## BaIrBi2 (Cmcm)
r2SCAN+rVV10 results
shortest Ir–Bi bond length: 2.65 Å
shortest Ba–Bi bond length: 3.66 Å

## CaAu4ZnIn2 (R-3m, rhombohedral)
r²SCAN results
reflection dip wavelength λ_dip: 610 nm
minimum reflectance of the dip: 69 %

## ZrTi4Te8 (R-3m, rhombohedral)
HSE06 results
maximum absolute site-projected moment within Ti spheres: 0.86 μ_B

## Hf2CrZn (P4/mmm, tetragonal)
r²SCAN results
abs. cross section per particle volume (small sphere in water, 400–700 nm): 11 μm²/μm³
abs. cross section per particle volume (small sphere in water, 700–1350 nm): 4.6 μm²/μm³

## CaPtAl2 (R3m, rhombohedral)
r²SCAN results
energy width ΔE of the hyperbolic window: 0.00 eV
interband ε2 averaged over 800–2500 nm: 21

## KMnFe2Br8 (P1, triclinic)
r2SCAN+U+rVV10 results
saturation magnetisation μ_0M_s: 0.12 T

## Zr8RhPd3 (P4/mmm, tetragonal)
r²SCAN results
average atomic basin volume of zirconium from Bader analysis: 17.5 Å³
average atomic basin volume of rhodium from Bader analysis: 23.4 Å³
average atomic basin volume of palladium from Bader analysis: 23.4 Å³

## V2NiAl (P4/mmm, tetragonal)
r²SCAN results
electric field gradient Vzz at V: 1.30 ×10²¹ V/m²
ηQ(V): 1
V quadrupolar coupling constant CQ (absolute value): 1.63 MHz
highest ν_NQR(V): 0.312 MHz
electric field gradient Vzz at Ni: -3.18 ×10²¹ V/m²
ηQ(Ni): 0.00

## (C4H10N2)(C6H6O2) (P-1)
r2SCAN+rVV10 shifted to the HSE06 gap results
static refractive index n(0): 1.72
optical dielectric constant: 2.94
optical constant n at 589 nm: 1.75
long-wavelength refractive-index anisotropy: 0.253
Δn at 589 nm: 0.285
constringence: 27

## Ca2Pd3Ga5 (Ibam, orthorhombic)
r²SCAN results
R(450 nm): 50 %
R(550 nm): 60 %
R(633 nm): 67 %
R(650 nm): 67 %

## Y6PN2S3 (C2/m, monoclinic)
r²SCAN results
number of electrons in occupied 3p states per S atom: 4.7
band center ε_3p − EF of occupied S states: -4.96 eV

## Mg2Cu9In (R-3m)
r²SCAN results
distance between nearest copper atoms: 2.42 Å
shortest Cu–In bond length: 2.82 Å
shortest Mg–Cu bond length: 2.82 Å